Computed values

r2SCAN+rVV10 gives a (114) slab of Fe$_4$Zr$_3$Si$_4$ (No. 71) a work function of 4.12 eV.

r2SCAN+rVV10 gives a (20$\bar{1}$) slab of Bi$_4$Pb$_5$ (No. 12) a work function of 4.05 eV.